Calculated properties

r2SCAN meta-GGA run on amorphous InGaZnO4 (cooled at 3 K/ps), O atom (bonded to 1 In, 1 Ga and 2 Zn; 3.15 Å from the defect) at an O vacancy holding one H (charge -1; as H on metal; the missing O was bonded to 1 In, 1 Ga and 2 Zn; nearest metals Zn at 1.6 Å, Zn at 1.9 Å, Ga at 2.2 Å, In at 2.6 Å and Ga at 3.0 Å) (remark: not checked against measurements; a learned potential made the glass; metals trap two of the electrons, and in HSE06 such forms are almost never as stable as charge +1; without the cell's charged background, about 0.2 eV higher per unit of positive charge; with the core hole its sign may differ) finished: O 1s binding energy shift without final-state effects, relative to the O average in the defect-free film = 0.17 eV, ΔEB(O 1s, initial state) with respect to the same site in the defect-free cell = 0.20 eV